When C4H10Se (space group P1, triclinic) (biaxially strained by +1% in the (010) plane) is calculated with DD-r2SCANH, the computed band gap Eg is 6.60 eV.
We ran GGA-PBEsol on BaZn (space group Pnma) and found that its E_form is -0.13 eV per atom.